With DFT (PBEsol), we obtain for a (001) slab of Ga2Al2GeO8 (space group C2/m) (22.9 Å slab) an EA of 5.27 eV. Calculations on a (111) slab of antifluorite dilithium telluride (3.7 Å slab) with HSE06@PBE yield an EA of 1.43 eV.